* Pb2In6Ba (P4/mmm): PBEsol (remark: without LO-TO splitting) highest-frequency Γ mode without LO–TO splitting 112 1/cm
* Pt7Ge (Fm-3m): PET-OMat-S (machine-learned potential) (remark: without LO-TO splitting) highest-frequency Γ mode without LO–TO splitting 192 1/cm